## W (110), bare, reaction phenol → C6H5O* + H* (by C-H scission), 1.13 nm² cell
RPBE//r2SCAN+rVV10 results
remark: not checked against measurements
reaction energy (from the separated reactants to the adsorbed products): -0.90 eV

## formation of acac* and Si(CH3)2* from Si(CH3)2(OC(CH3)(CHC(CH3)(O)))* on the (0001) surface of ruthenium, acac: acetylacetonate
r2SCAN+rVV10//rev-vdW-DF2 results
remark: not checked against measurements
reaction energy (each species adsorbed separately): 0.05 eV